Calculated properties

Within HSE06 ΔSCF on r2SCAN+rVV10 geometries, a surface O atom (bonded to Si, and to Ni of the adsorbate; level with the adsorbate-free surface's top heavy atom) beside the adsorbed product of the step O-H* + NiCp2 → O-Ni(C5H5)* + CpH on hydroxylated α-cristobalite SiO$_2$(101) (single silanols, 4.9 OH/nm²) (areal coverage of 0.61 per square nanometer) (remark: its lab check passed, but had no case like this; the product may have lower forms) is found to have a binding energy E$_b$ of the oxygen 1s level with respect to the vacuum level of the surface without adsorbates (calibrated to one measured line) of 536.70 eV and an O 1s core-level shift with respect to the substrate line of -1.25 eV.
A surface O atom (bonded to 3 Hf, and to Ta of the adsorbate; 1.2 Å below the adsorbate-free surface's top heavy atom) beside the adsorbed product of the step O-H* + Ta(NMe2)5 → O-Ta(NMe2)4* + HNMe2 on hydroxylated ($\bar{1}$11) surface of monoclinic HfO$_2$ (2.3 terminal OH/nm², 2.3 bridging OH/nm², 2.3 H$_2$O/nm²) (areal coverage of 0.76 per square nanometer) was studied in r2SCAN ΔSCF on r2SCAN+rVV10 geometries (remark: its lab check passed, but had no case like this; the product may have lower forms), where its binding energy E$_b$ of the oxygen 1s level with respect to the vacuum level of the surface without adsorbates (calibrated to one measured line) equals 534.79 eV, its O 1s core-level shift with respect to the substrate line equals 0.05 eV, its initial-state term of ΔE$_B$(O 1s) relative to the substrate line equals 0.29 eV and its O 1s core-level shift from the substrate line (final-state part only) equals -0.24 eV.
Within RPBE ΔSCF on r2SCAN+rVV10 geometries, a surface O atom (bonded to Ir, and to Ti of the adsorbate; 0.8 Å above the adsorbate-free surface's top heavy atom) beside reacted TiBr4 (split into Br3Ti (on Ir and O) and Br (on Ir)) on p(2×2)-O/Ir(111) (0.25 ML, fcc hollow) (areal coverage of 0.98 per square nanometer) (remark: its lab check passed, but had no case like this; other products may be lower) is found to have an O 1s core-level binding energy (CLBE, Fermi-level reference, aligned to one measured peak) of 529.31 eV.
Within PBEsol ΔSCF on r2SCAN+rVV10 geometries, a surface O atom (bonded to 2 Al, and to W of the adsorbate; level with the adsorbate-free surface's top heavy atom) beside the adsorbed product of the step O-H* + O-WCl4* → (O)2WCl3* + HCl (earlier: WCl5 binds at O-H and loses Cl as HCl) on hydroxylated α-Al$_2$O$_3$(0001) slab carrying 15.3 bridging OH groups per square nanometer of surface (areal coverage of 0.73 per square nanometer) (remark: its lab check passed, but had no case like this; the product may have lower forms) is found to have a binding energy E$_b$ of the oxygen 1s level with respect to the vacuum level of the surface without adsorbates (calibrated to one measured line) of 534.40 eV and an O 1s core-level shift with respect to the substrate line of 0.06 eV.
Within r2SCAN ΔSCF on r2SCAN+rVV10 geometries, an O atom (bonded to 2 Ge of the surface) of adsorbed atomic O on clean Ge(100)-p(2×2) with buckled dimers (areal coverage of 0.78 per square nanometer) (remark: a bond of the surface opens) is found to have a binding energy E$_b$ of the oxygen 1s level with respect to the vacuum level of the surface without adsorbates (calibrated to one measured line) of 534.75 eV.
An O atom (in C11H10Co2O5; bonded to C, and to Ti of the surface; O-C 1.21 Å, O-surface Ti 2.08 Å) of the adsorbed product of the step CCTBA → CO* + C11H10Co2O5* (CCTBA dissociates at its Co-C bond) on bare TiN(100) (coverage 0.86 per nm²) was studied in PBEsol ΔSCF on r2SCAN+rVV10 geometries (remark: its lab check passed, but had no case like this; the product may have lower forms), where its O 1s core-level binding energy (CLBE, Fermi-level reference, aligned to one measured peak) equals 532.35 eV.
Within r2SCAN ΔSCF on r2SCAN+rVV10 geometries, an O atom (bonded to H and C, and to Mg of the surface; donating an H bond to O) of intact adsorbed hexafluoroacetylacetone (enol) on clean MgO(100) slab (areal coverage of 0.71 per square nanometer) (remark: its lab check passed, but had no case like this; at best metastable, as a reacted form is lower; a bond of the surface opens) is found to have a binding energy E$_b$ of the oxygen 1s level with respect to the vacuum level of the surface without adsorbates (calibrated to one measured line) of 536.92 eV, an O 1s core-level shift with respect to the substrate line of 3.05 eV, an initial-state term of ΔE$_B$(O 1s) relative to the substrate line of 2.28 eV and an O 1s core-level shift from the substrate line (final-state part only) of 0.77 eV.
Within r2SCAN ΔSCF on r2SCAN+rVV10 geometries, an O atom (bonded to C and Hf) of intact adsorbed Hf(OMe)4 on hydroxylated anatase TiO$_2$ (001) facet with 4.7 singly coordinated OH groups per nm² (areal coverage of 0.78 per square nanometer) (remark: its lab check passed, but had no case like this; the real surface's full reconstruction is left out) is found to have a binding energy E$_b$ of the oxygen 1s level with respect to the vacuum level of the surface without adsorbates (calibrated to one measured line) of 536.96 eV, an O 1s core-level shift with respect to the substrate line of 1.31 eV, an initial-state term of ΔE$_B$(O 1s) relative to the substrate line of -0.14 eV and an O 1s core-level shift from the substrate line (final-state part only) of 1.45 eV.
Within PBEsol ΔSCF on r2SCAN+rVV10 geometries, a surface O atom (bonded to H and 2 Zr; donating an H bond to Cl; 0.2 Å below the adsorbate-free surface's top heavy atom) beside the adsorbed product of the step O-H* + TaCl5 → O-TaCl4* + HCl on hydroxylated monoclinic ZrO$_2$($\bar{1}$11) surface (4.5 bridging OH/nm²) (areal coverage of 0.75 per square nanometer) (remark: its lab check passed, but had no case like this; the product may have lower forms) is found to have a binding energy E$_b$ of the oxygen 1s level with respect to the vacuum level of the surface without adsorbates (calibrated to one measured line) of 535.62 eV and an O 1s core-level shift with respect to the substrate line of 0.80 eV.
A surface O atom (bonded to 4 Zn; 1.7 Å below the adsorbate-free surface's top heavy atom) beside reacted HBr (split into Br (on Zn) and H (on O)) on fluorinated wurtzite ZnO(10-10), with 11.9 F per nm² (coverage 0.75 per nm²) was studied in r2SCAN ΔSCF on r2SCAN+rVV10 geometries (remark: its lab check passed, but had no case like this; the surface is metastable, as it has a lower form; other products may be lower), where its binding energy E$_b$ of the oxygen 1s level with respect to the vacuum level of the surface without adsorbates (calibrated to one measured line) equals 536.88 eV, its O 1s core-level shift with respect to the substrate line equals -0.29 eV, its initial-state term of ΔE$_B$(O 1s) relative to the substrate line equals -0.59 eV and its O 1s core-level shift from the substrate line (final-state part only) equals 0.30 eV.
Within PBEsol ΔSCF on r2SCAN+rVV10 geometries, a surface O atom (bonded to H and 3 La, and to Al of the adsorbate; 0.1 Å above the adsorbate-free surface's top heavy atom) beside the adsorbed product of the step O-H* + O-AlMeCl* → (O)2AlCl* + CH4 (earlier: AlMe2Cl monomer binds at O-H and loses Me as CH4) on hydroxyl-covered hexagonal La$_2$O$_3$(0001) bearing 10.0 OH groups per square nanometer (areal coverage of 0.83 per square nanometer) (remark: its lab check passed, but had no case like this; one of several forms of this termination; the surface is metastable, as it has a lower form; the product may have lower forms; a little less sure, as it converged slowly) is found to have a binding energy E$_b$ of the oxygen 1s level with respect to the vacuum level of the surface without adsorbates (calibrated to one measured line) of 535.45 eV.